Calculated properties

* substitutional Mo on the W site in amorphous WSi2, mean value over the sites sampled: r²SCAN (remark: not checked against measurements; a learned potential made the glass; sites were chosen for an easy hop of the host's atom) binding energy with an adjacent tungsten vacancy, positive when binding is favorable 0.03 eV, barrier to jump into a neighbouring W vacancy 2.17 eV, activation energy of the vacancy hop relative to that of W itself (difference in barriers minus vacancy binding) -0.21 eV
* substitutional Ir on the W site in amorphous W50Si20N30, mean value over the sites sampled: RPBE on r2SCAN geometries (remark: not checked against measurements; a learned potential made the glass; the glass settled further at some sites; sites were chosen for an easy hop of the host's atom) binding energy with an adjacent tungsten vacancy, positive when binding is favorable 0.27 eV
* substitutional Si on the W site in amorphous W4N, mean value over the sites sampled: r²SCAN (remark: not checked against measurements; a learned potential made the glass; sites were chosen for an easy hop of the host's atom) binding energy with an adjacent tungsten vacancy, positive when binding is favorable 0.11 eV, barrier to jump into a neighbouring W vacancy 0.59 eV, activation energy of the vacancy hop relative to that of W itself (difference in barriers minus vacancy binding) -0.33 eV
* substitutional Hf on the W site in amorphous W2N, mean value over the sites sampled: PBEsol on r2SCAN geometries (remark: not checked against measurements; a learned potential made the glass; sites were chosen for an easy hop of the host's atom) binding energy with an adjacent tungsten vacancy, positive when binding is favorable 0.36 eV, activation energy of the vacancy hop relative to that of W itself (difference in barriers minus vacancy binding) -1.30 eV
* substitutional Ir on the W site in amorphous Ni55W45, mean value over the sites sampled: r²SCAN (remark: not checked against measurements; a learned potential made the glass; only 1 site gave a value; sites were chosen for an easy hop of the host's atom) binding energy with an adjacent tungsten vacancy, positive when binding is favorable 0.08 eV, barrier to jump into a neighbouring W vacancy 0.71 eV
* Ag on W's site in amorphous WN, mean over sites: RPBE on r2SCAN geometries (remark: not checked against measurements; a learned potential made the glass; some hops differ from the host atom's; sites were chosen for an easy hop of the host's atom) binding energy with an adjacent tungsten vacancy, positive when binding is favorable -0.15 eV
* Y on W's site in amorphous W2N, mean over sites: RPBE on r2SCAN geometries (remark: not checked against measurements; a learned potential made the glass; some hops differ from the host atom's; sites were chosen for an easy hop of the host's atom) binding energy with an adjacent tungsten vacancy, positive when binding is favorable 1.27 eV
* Na on W's site in amorphous WN, mean over sites: r²SCAN (remark: not checked against measurements; a learned potential made the glass; only 2 sites gave a value; sites were chosen for an easy hop of the host's atom) binding energy with an adjacent tungsten vacancy, positive when binding is favorable -0.07 eV